Computed values

Crystal  Symmetry  Case  Method  Remark  Result
polar orthorhombic HfO2  Pca21, No. 29  V(Hf), M_tot = 0 μ_B at q = -2, M_tot = 1 μ_B at q = -3, metastable state at q = -2  DD-r²SCAN  a lower electronic state was found; one charge is never the lowest (negative U); such values missed their lab check  E(q = -2, Req of q = -3) − E(q = -2, Req of q = -2) 2.33 eV; E(q = -3, Req of q = -2) − E(q = -3, Req of q = -3) 4.83 eV
Si0.5Ge0.5(100)-(2×1) surface, each dimer atom capped by one F  -  etch step (*Ge)2(*GeF)SiF + F(g) → (*Ge)2SiF2 + *GeF• (F• breaking the Si-Ge dimer bond, from the Si side), bonded neighbors of one Si in the initial state: F (1.59 Å), Ge (2.38 Å), Ge (2.39 Å), Ge (2.46 Å), lateral cell area 1.22 nm²  r²SCAN+rVV10  one random arrangement of the alloy  bond length of the newly formed Si–F bond in the product state 1.59 Å
aqueous cleavage of the Si-O bond of Si(OH)3-OCH3 (a cluster model of deposited SiO2) by HF2⁻  -  associative attack at 1 molar etchant, with 3 more water molecules included explicitly  r²SCAN-D4/SMD//B3LYP-D4  this method missed its lab check  Gibbs free energy of the reactant complex relative to the separated reactants at 25 °C -2.7 kJ mol⁻¹; G_rel of the Si–F bond-forming, H-transfer transition state TS1 (25 °C, zero at separated reactants) 37.3 kJ mol⁻¹; ΔG for forming the first intermediate, an adduct, from the separate reactants at 25 °C 15.5 kJ mol⁻¹; ΔG of TS2 vs. separated reactants (H transfer, 25 °C) 38.0 kJ mol⁻¹; relative free energy at 25 °C of the adduct formed as the second intermediate, with the sum of the isolated reactants set to zero 10.5 kJ mol⁻¹; Gibbs free energy change from the isolated reactants to transition state 3 (silicon–oxygen bond scission) at 25 °C 12.9 kJ mol⁻¹
InGaZnO4 in a low-density amorphous state at 4.75 g/cm³  -  O atom (bonded to 1 In, 1 Ga and 1 Zn; 3.36 Å from the defect) at interstitial H (charge -1; as H on metal; nearest metals In at 1.7 Å, Ga at 2.8 Å, Ga at 3.5 Å and Zn at 3.7 Å)  HSE06 on r²SCAN geometries  such values missed their lab check; a learned potential made the glass; usually not the lowest form at this charge; the sign means little, as η is near 1  nuclear quadrupole coupling constant C_Q of ¹⁷O -4.88 MHz
one Ir atom on free-standing monolayer h-BN with a six-atom hole (one ring) whose 6 rim atoms each carry one H  -  -  rev-vdW-DF2 on r²SCAN+rVV10 geometries  the same calculation in r2SCAN+rVV10 missed its lab check; the top is a crossing of two electronic states  saddle-point energy for passing through, measured from the free-atom limit -1.56 eV; energy of the penetration transition state referenced to the adatom on the pristine sheet -0.57 eV
CuAu-ordered GaAlAs2  P-4m2  Sn on As's site, an ordered alloy  DD-RSH-CAM  a lower state may be missing; this method missed its lab check  acceptor ionization energy (0/−1) 0.61 eV; transition level ε(0/−1) measured down from the CBM 1.42 eV
amorphous SiO2 with 4.1 Si-CH3 per nm²  -  C atom (in C3H6O; bonded to O and 2 C, and to C of the surface) of reacted acetone (turned into C4H9O (with CH3 from the slab, on Si)), coverage 0.69 per nm²  r²SCAN ΔSCF on r²SCAN+rVV10 geometries  its lab check passed, but had no case like this; one small patch, and a learned potential made the glass; other products may be lower  C 1s binding energy (referenced to the vacuum level of the adsorbate-free surface, calibrated to one measured line) 291.92 eV
[Ta(O2)2(OH)(H2O)3] (solvent: water)  -  distorted dodecahedral, singlet, ligand bound by 4 O; ligand, in any protonation state: peroxide  B3LYP-D4/C-PCM with no outer waters  -  highest vibrational wavenumber in the harmonic approximation 3822 1/cm